Calculated properties

Q: What does HSE06 on r2SCAN geometries give for an O atom (bonded to 2 In and 2 Zn; 3.77 Å from the defect) at an O vacancy holding two H (charge +2; as one H on metal and a hydroxyl; the missing O was bonded to 3 In and 1 Zn; nearest metals In at 2.1 Å, In at 2.1 Å, In at 2.6 Å, Zn at 2.9 Å and In at 3.2 Å) in non-crystalline In-Zn oxide of metal composition In:Zn = 2:1 (remark: such values missed their lab check; a learned potential made the glass)?
A: The ¹⁷O quadrupolar coupling constant C_Q is 1.37 MHz.

Task: estimate the HSE06 on r2SCAN geometries result for an O atom (bonded to 3 In at 2.07 to 2.18 Å) in a-In–Ga–Zn–O with cation ratio In:Ga:Zn = 3:2:1 (sample 6, generated by quenching, no defect introduced) (remark: such values missed their lab check; a learned potential made the glass).
Answer: ¹⁷O quadrupolar coupling constant C_Q 5.46 MHz

Task: estimate the r2SCAN result for an O atom (bonded to 2 In and 2 Zn; to 1 In and 2 Zn without the defect; 3.24 Å from the defect) at an O vacancy (charge +2; the missing O was bonded to 3 In and 1 Zn; nearest metals In at 2.1 Å, In at 2.4 Å, In at 2.7 Å, Zn at 2.8 Å and Zn at 3.4 Å) in a-In–Ga–Zn–O with cation ratio In:Ga:Zn = 2:1:3 (remark: such values missed their lab check; a learned potential made the glass; includes a lasting rearrangement of the glass).
Answer: ¹⁷O quadrupolar coupling constant C_Q 1.80 MHz and asymmetry parameter of the nuclear quadrupole interaction 0.39

Q: What does HSE06 on r2SCAN geometries give for an O atom (neighbours Ga at 1.86 Å (which has 4 O), Ga at 1.93 Å (4 O), Ga at 1.97 Å (4 O); 1.86 Å from the defect) at an O vacancy (charge +2; the missing O was bonded to 2 Ga and 1 Zn; nearest metals Ga at 2.0 Å, Ga at 2.4 Å, Zn at 2.7 Å, Ga at 3.5 Å and Ga at 3.7 Å) in amorphous Ga-Zn oxide (Ga:Zn = 1:1) (remark: such values missed their lab check; a learned potential made the glass)?
A: The ¹⁷O quadrupolar coupling constant C_Q is 6.20 MHz and the asymmetry parameter of the nuclear quadrupole interaction is 0.09.

Task: estimate the LAK on r2SCAN geometries result for an O atom (bonded to 1 In and 2 Ga; 3.88 Å from the defect) at an O vacancy (charge +2; the missing O was bonded to 1 In and 2 Ga; nearest metals Ga at 1.8 Å, In at 2.1 Å, Ga at 2.6 Å, Ga at 3.2 Å and In at 3.3 Å) in non-crystalline In-Ga oxide of metal composition In:Ga = 1:2 (remark: such values missed their lab check; a learned potential made the glass; includes a lasting rearrangement of the glass).
Answer: ¹⁷O quadrupolar coupling constant C_Q 6.09 MHz

Task: estimate the HSE06 on r2SCAN geometries result for an O atom (bonded to 2 In and 1 Ga at 1.86 to 2.15 Å) in non-crystalline In-Ga oxide of metal composition In:Ga = 2:1 (sample 5, generated by quenching, no defect introduced) (remark: such values missed their lab check; a learned potential made the glass).
Answer: ¹⁷O quadrupolar coupling constant C_Q 5.57 MHz

Q: What does HSE06 on r2SCAN geometries give for an O atom (bonded to 1 Ga and 2 Zn; 3.04 Å from the defect) at interstitial H (charge -1; as a hydroxyl; nearest metals Zn at 2.4 Å, Zn at 2.4 Å, Zn at 2.4 Å, Zn at 2.7 Å and Ga at 2.9 Å) in non-crystalline Ga-Zn oxide of metal composition Ga:Zn = 1:2 (remark: such values missed their lab check; a learned potential made the glass; it may ionize in a larger cell; metals trap two of the electrons, and in HSE06 such forms are almost never as stable as charge +1; includes a lasting rearrangement of the glass)?
A: The ¹⁷O quadrupolar coupling constant C_Q is 5.64 MHz.

Task: estimate the r2SCAN result for an O atom (bonded to 2 Ga and 1 Zn at 1.82 to 2.03 Å) in amorphous Ga-Zn oxide (Ga:Zn = 5:1) (defect-free, quenched sample 8) (remark: such values missed their lab check; a learned potential made the glass).
Answer: ¹⁷O quadrupolar coupling constant C_Q 5.76 MHz and asymmetry parameter of the nuclear quadrupole interaction 0.55

Q: What does LAK on r2SCAN geometries give for an O atom (bonded to 4 Ga; to 3 Ga without the defect; 2.11 Å from the defect) at an O vacancy holding one H (charge -1; as H on metal; the missing O was bonded to 3 Ga; nearest metals Ga at 1.7 Å, Ga at 1.7 Å, Ga at 2.0 Å, Ga at 3.3 Å and Ga at 3.3 Å) in amorphous Ga$_2$O$_3$ (remark: such values missed their lab check; a learned potential made the glass; metals trap two of the electrons)?
A: The ¹⁷O quadrupolar coupling constant C_Q is 3.21 MHz.

Q: What does LAK on r2SCAN geometries give for an O atom (bonded to 1 In and 3 Zn; 3.13 Å from the defect) at an O vacancy (charge 0; the missing O was bonded to 1 In and 3 Zn; nearest metals Zn at 1.5 Å, Zn at 1.5 Å, In at 2.1 Å, Zn at 2.5 Å and Zn at 3.0 Å) in non-crystalline In-Zn oxide of metal composition In:Zn = 1:3 (remark: such values missed their lab check; a learned potential made the glass; it may ionize in a larger cell)?
A: The ¹⁷O quadrupolar coupling constant C_Q is 2.01 MHz.

Q: What does HSE06 on r2SCAN geometries give for an O atom (bonded to 1 In and 3 Zn; 2.99 Å from the defect) at an O vacancy with one H 2.6 Å away (charge -1; as H on metal; the missing O was bonded to 2 In and 1 Zn; the metals nearest to the vacant site are Zn at 1.7 Å, In at 1.7 Å, In at 1.9 Å, In at 3.2 Å and Zn at 3.7 Å) in non-crystalline In-Zn oxide of metal composition In:Zn = 1:2 (remark: such values missed their lab check; a learned potential made the glass; metals trap two of the electrons, and in HSE06 such forms are almost never as stable as charge +1)?
A: The ¹⁷O quadrupolar coupling constant C_Q is -2.44 MHz.

Q: What does LAK on r2SCAN geometries give for an O atom (bonded to 1 In and 2 Ga; 3.60 Å from the defect) at an O vacancy (charge +2; the missing O was bonded to 1 In and 2 Ga; nearest metals In at 2.0 Å, Ga at 2.3 Å, Ga at 2.5 Å, Ga at 3.5 Å and Ga at 3.7 Å) in a-In–Ga–Zn–O with cation ratio In:Ga:Zn = 2:3:1 (remark: such values missed their lab check; a learned potential made the glass; includes a lasting rearrangement of the glass)?
A: The ¹⁷O quadrupolar coupling constant C_Q is 3.95 MHz.

Q: What does r2SCAN give for an O atom (bonded to 2 In and 1 Zn; 3.59 Å from the defect) at an O vacancy with one H 2.2 Å away (charge -1; as H on metal; the missing O was bonded to 1 In, 1 Ga and 2 Zn; the metals nearest to the vacant site are Ga at 1.7 Å, Zn at 1.8 Å, Zn at 2.3 Å, In at 2.4 Å and Zn at 2.9 Å) in a-InGaZnO$_4$ obtained at a quenching rate of 3 K ps⁻¹ (remark: such values missed their lab check; a learned potential made the glass; metals trap two of the electrons, and in HSE06 such forms are almost never as stable as charge +1)?
A: The ¹⁷O quadrupolar coupling constant C_Q is 3.96 MHz and the asymmetry parameter of the nuclear quadrupole interaction is 0.83.

Q: What does LAK on r2SCAN geometries give for an O atom (bonded to 2 Ga and 1 Zn; 2.76 Å from the defect) at interstitial H (charge -1; as a hydroxyl; nearest metals Ga at 2.5 Å, Zn at 2.5 Å, Ga at 2.5 Å, Ga at 2.5 Å and Ga at 2.7 Å) in a-In–Ga–Zn–O with cation ratio In:Ga:Zn = 1:4:1 (remark: such values missed their lab check; a learned potential made the glass; metals trap two of the electrons, and in HSE06 such forms are almost never as stable as charge +1; includes a lasting rearrangement of the glass)?
A: The ¹⁷O quadrupolar coupling constant C_Q is 4.33 MHz.

Task: estimate the HSE06 on r2SCAN geometries result for an O atom (bonded to 2 Ga and 2 Zn; 3.15 Å from the defect) at an O vacancy holding one H (charge -1; as H on metal; the missing O was bonded to 1 In, 1 Ga and 1 Zn; nearest metals Ga at 1.6 Å, Zn at 1.7 Å, In at 2.5 Å, Zn at 3.2 Å and Ga at 3.2 Å) in a-In–Ga–Zn–O with cation ratio In:Ga:Zn = 1:2:1 (remark: such values missed their lab check; a learned potential made the glass; metals trap two of the electrons, and in HSE06 such forms are almost never as stable as charge +1).
Answer: ¹⁷O quadrupolar coupling constant C_Q 3.02 MHz

Q: What does r2SCAN give for an O atom (bonded to 1 In, 1 Ga and 1 Zn; 3.42 Å from the defect) at interstitial H (charge +1; as a hydroxyl; nearest metals Ga at 2.4 Å, In at 2.6 Å, Ga at 2.7 Å, Zn at 2.9 Å and Ga at 3.2 Å) in a-In–Ga–Zn–O with cation ratio In:Ga:Zn = 1:3:2 (remark: such values missed their lab check; a learned potential made the glass)?
A: The ¹⁷O quadrupolar coupling constant C_Q is 5.39 MHz and the asymmetry parameter of the nuclear quadrupole interaction is 0.17.

Task: estimate the r2SCAN result for an O atom (bonded to 2 Ga and 2 Zn; 3.07 Å from the defect) at interstitial H (charge -1; as H on metal; nearest metals Ga at 1.6 Å, Zn at 2.5 Å, Zn at 3.0 Å, Zn at 3.1 Å and Zn at 3.2 Å) in non-crystalline Ga-Zn oxide of metal composition Ga:Zn = 2:1 (remark: such values missed their lab check; a learned potential made the glass; usually not the lowest form at this charge).
Answer: ¹⁷O quadrupolar coupling constant C_Q 4.00 MHz and asymmetry parameter of the nuclear quadrupole interaction 0.73

Task: estimate the HSE06 on r2SCAN geometries result for an O atom (bonded to 2 In, 1 Ga and 1 Zn at 1.96 to 2.41 Å) in amorphous In-Ga-Zn oxide (In:Ga:Zn = 4:1:1) (defect-free, quenched sample 5) (remark: such values missed their lab check; a learned potential made the glass).
Answer: ¹⁷O quadrupolar coupling constant C_Q 3.08 MHz

Task: estimate the HSE06 on r2SCAN geometries result for an O atom (bonded to 4 In; 3.95 Å from the defect) at an O vacancy holding one H (charge +1; as H on metal; the missing O was bonded to 1 In, 1 Ga and 1 Zn; nearest metals Ga at 1.8 Å, Zn at 2.0 Å, In at 2.2 Å, In at 3.3 Å and In at 3.7 Å) in a-In–Ga–Zn–O with cation ratio In:Ga:Zn = 10:1:1 (remark: such values missed their lab check; a learned potential made the glass; the structure isn't a minimum in HSE06).
Answer: ¹⁷O quadrupolar coupling constant C_Q -3.67 MHz

Q: What does r2SCAN give for an O atom (bonded to 1 In and 2 Ga at 1.82 to 2.13 Å) (the 3rd highest in coupling of 3 such) in non-crystalline In-Ga oxide of metal composition In:Ga = 1:5 (sample 8, generated by quenching, no defect introduced) (remark: such values missed their lab check; a learned potential made the glass)?
A: The ¹⁷O quadrupolar coupling constant C_Q is -5.11 MHz and the asymmetry parameter of the nuclear quadrupole interaction is 0.86.

Q: What does r2SCAN give for an O atom (bonded to 1 Ga and 3 Zn at 1.87 to 2.09 Å) (the lower in coupling of 2 such) in non-crystalline Ga-Zn oxide of metal composition Ga:Zn = 1:5 (sample 4, generated by quenching, no defect introduced) (remark: such values missed their lab check; a learned potential made the glass)?
A: The ¹⁷O quadrupolar coupling constant C_Q is 2.22 MHz and the asymmetry parameter of the nuclear quadrupole interaction is 0.65.

Q: What does LAK on r2SCAN geometries give for an O atom (neighbours Ga at 1.79 Å (which has 4 O), Ga at 1.89 Å (5 O), In at 2.13 Å (6 O); 3.44 Å from the defect) at an O vacancy holding two H (charge 0; as two H on metals; the missing O was bonded to 1 In, 2 Ga and 1 Zn; nearest metals Ga at 1.7 Å, Zn at 1.8 Å, In at 2.2 Å, Ga at 3.1 Å and In at 3.7 Å) in amorphous In-Ga-Zn oxide (In:Ga:Zn = 2:1:1) (remark: such values missed their lab check; a learned potential made the glass)?
A: The ¹⁷O quadrupolar coupling constant C_Q is 4.20 MHz and the asymmetry parameter of the nuclear quadrupole interaction is 0.39.

Q: What does LAK on r2SCAN geometries give for an O atom (bonded to 3 In; 3.31 Å from the defect) at interstitial H (charge -1; as a hydroxyl; nearest metals In at 2.5 Å, In at 2.5 Å, In at 2.6 Å, In at 2.8 Å and In at 3.2 Å) in amorphous In-Ga oxide (In:Ga = 3:1) (remark: such values missed their lab check; a learned potential made the glass; metals trap two of the electrons, and in HSE06 such forms are almost never as stable as charge +1; includes a lasting rearrangement of the glass)?
A: The ¹⁷O quadrupolar coupling constant C_Q is 4.43 MHz.

Q: What does r2SCAN give for an O atom (bonded to 2 In and 1 Ga; 2.53 Å from the defect) at interstitial H (charge -1; as H on metal; nearest metals Ga at 1.8 Å, In at 2.1 Å, In at 2.3 Å, In at 3.0 Å and Ga at 3.3 Å) in non-crystalline In-Ga oxide of metal composition In:Ga = 1:1 (remark: such values missed their lab check; a learned potential made the glass; usually not the lowest form at this charge)?
A: The ¹⁷O quadrupolar coupling constant C_Q is 5.79 MHz and the asymmetry parameter of the nuclear quadrupole interaction is 0.44.